{"compound": "GaZn₂Rh₄Ti", "space_group": "P4/mmm", "system": "neutral V_Zn (site 2 of 2), 32-atom host supercell", "method": "HISS", "density of states within about 0.4 eV of the Fermi energy [states/eV per atom]": 0.226}
{"compound": "Pt₈Fe", "space_group": "I4/mmm", "method": "HSE06", "density of states within about 0.2 eV of the Fermi energy [states/eV per atom]": 0.442, "spin polarisation near the Fermi level [%]": -11.08, "highest spin moment of any atom [μ_B]": 3.805}
{"compound": "zeta-Fe2N-type tungsten hemicarbide", "method": "HSE06", "density of states within about 0.4 eV of the Fermi energy [states/eV per atom]": 0.382}
{"compound": "BiZrHfSb", "system": "thin (112̄0)-oriented layer, roughly 10 Å in thickness, outermost Bi sites occupied by Pb", "method": "LDA", "work function [eV]": 4.2}